## normal Si-Si linkage near the interface of Si-lattice-matched strained Si0.75Ge0.25(001) with SiO2, 1.6 Å into the Si0.75Ge0.25 from interface 1, total charge 0, reaction: Si-Si + H2S → Si-SH + H-Si
HSE06 results
remark: one path at one site in one model; an end point may not be fully relaxed; the products have a lower arrangement; not checked against measurements
E_FS relative to neutral site + H2S(g): 2.08 eV